With DFT (r2SCAN), we obtain for a (101)-oriented surface of FeMnGe2 in P2_1 a γ_surf of 0.8 J/m2. Calculations on a (010)-oriented surface of BaGeN2 in Cmce with DFT (r2SCAN) yield a γ_surf of 0.6 J/m2. With DFT (r2SCAN), we obtain for a (001)-oriented surface of AlSr2 in C2/m a γ_surf of 0.3 J/m2. Calculations on a (101)-oriented surface of Ti3PbO7 in P2_1/m with DFT (r2SCAN) yield a γ_surf of 0.7 J/m2. Calculations on a (02-21)-oriented surface of Hf6Al12ScLa6Ca6SbO48 in R-3 with DFT (r2SCAN) (remark: may be polar) yield a γ_surf of 1.6 J/m2. With r2SCAN+rVV10, we obtain for a (11-1)-oriented surface of Bi2TlSbTe2I6 in C2 (remark: perhaps lowered by a distortion) a γ_surf of 0.2 J/m2. With DFT (r2SCAN), we obtain for a (10-14)-oriented surface of NbTaScCaO3N3 in R3 a γ_surf of 1.5 J/m2. With DFT (r2SCAN), we obtain for a (10-14)-oriented surface of Sn4BiPTe4 in R3m a γ_surf of 0.3 J/m2. Calculations on a (01-14)-oriented surface of TcMo2 in P-3m1 with r2SCAN+rVV10 yield a γ_surf of 3.3 J/m2. Calculations on a (11-28)-oriented surface of Ca3SbBO3 in P6_3/mmc with DFT (r2SCAN) yield a γ_surf of 0.9 J/m2. Calculations on a (221)-oriented surface of disilicon dinitride oxide in Cmc2_1 with r2SCAN+rVV10 (remark: may be polar) yield a γ_surf of 2.8 J/m2. Calculations on the (01-13) surface of GeSb2 in P-3m1 with r2SCAN+rVV10 yield a γ_surf of 0.5 J/m2. Calculations on the (10-11) surface of AlBPN in R3m with r2SCAN+rVV10 (remark: may be polar) yield a γ_surf of 2.1 J/m2. With DFT (r2SCAN), we obtain for a (331)-oriented surface of ZnPt2Ti in Fm-3m a γ_surf of 1.6 J/m2. Calculations on a (001)-oriented surface of vanadium(IV) oxide in C2/m with DFT (r2SCAN) yield a γ_surf of 0.6 J/m2. With DFT (r2SCAN), we obtain for a (311)-oriented surface of Zn2NiTi in Fm-3m (no spin) (remark: perhaps lowered by a distortion) a γ_surf of 1.6 J/m2. With r2SCAN+rVV10, we obtain for a (012)-oriented surface of Na2SbBr5 in P-1 a γ_surf of 0.2 J/m2. Calculations on a (310)-oriented surface of Hf4Pd3BaO12 in Im-3 with r2SCAN+rVV10 (remark: may be polar) yield a γ_surf of 1.7 J/m2. With DFT (r2SCAN), we obtain for the (100) surface of NaAuS in C2/m a γ_surf of 0.3 J/m2. With r2SCAN+rVV10, we obtain for the (10-12) surface of AlSb3 in P3m1 (remark: may be polar) a γ_surf of 0.5 J/m2. Calculations on a (110)-oriented surface of magnesium silicon arsenide in P-42c with DFT (r2SCAN) yield a γ_surf of 0.7 J/m2. With DFT (r2SCAN), we obtain for a (510)-oriented surface of Rh2Zr3Y2 in C2/c (remark: perhaps lowered by a distortion) a γ_surf of 1.4 J/m2. Calculations on the (20-1) surface of Sc4SbI5 in C2/m with DFT (PBEsol) yield a γ_surf of 0.2 J/m2. With DFT (r2SCAN), we obtain for the (001) surface of IrPTe in Pbca a γ_surf of 0.7 J/m2. With r2SCAN+rVV10, we obtain for the (103) surface of MgGa2SnAs4 in I-42m a γ_surf of 0.8 J/m2. Calculations on a (10-10)-oriented surface of Ta4Sr3KO12 in P-6m2 with DFT (r2SCAN) yield a γ_surf of 1.0 J/m2. Calculations on a (011)-oriented surface of MoLiOBr2F3 in P-1 with r2SCAN+rVV10 (remark: perhaps lowered by a distortion) yield a γ_surf of 0.1 J/m2. With DFT (r2SCAN), we obtain for the (0001) surface of CaYHf2N4 in R-3m a γ_surf of 1.8 J/m2. Calculations on a (11-22)-oriented surface of MoB2S4 in P-6m2 with r2SCAN+rVV10 yield a γ_surf of 1.4 J/m2. With DFT (r2SCAN), we obtain for the (10-1) surface of Ca6Pd3RhO12 in P-1 a γ_surf of 0.9 J/m2. Calculations on the (001) surface of CuNi3O7 in P-1 with DFT (r2SCAN) (remark: may be polar) yield a γ_surf of 0.4 J/m2. Calculations on a (112)-oriented surface of WRbSbO6 in Ima2 with DFT (r2SCAN) (remark: may be polar) yield a γ_surf of 1.1 J/m2.